DFT results

- Co₃Ga₄Ge₂Ni₂ (Immm, No. 71): r2SCAN cell volume per atom 12.7 Å3/atom
- RuZn (R3̄m, No. 166): r2SCAN cell volume per atom 13.9 Å3/atom
- Cu₃LaS₃ (Pnma, No. 62): HSE06+D3 cell volume per atom 16.8 Å3/atom
- Pm2O3 (P-3m1): r2SCAN cell volume per atom 15.0 Å3/atom